formula & symmetry & case & functional & lowest zone-center optical phonon frequency (negative if imaginary) [cm^-1] \\
\hline
rhombohedral ScGaAl$_2$O$_6$ & R3 & (0001) in-plane biaxial strain of +4.5% & CHGNet 0.3.0 (machine-learned potential) & 177.0 \\
rhombohedral In$_2$GaAlO$_6$ & R3 & - & DFT (PBEsol) & 138.1 \\
orthorhombic Pt$_4$Pd$_2$GeSi$_2$ & Immm & - & PET-OMat-S (machine-learned potential) & 62.43 \\
CuInSe2 & P-4m2 & +1% biaxial strain in the (001) plane & r2SCAN meta-GGA & 41.85 \\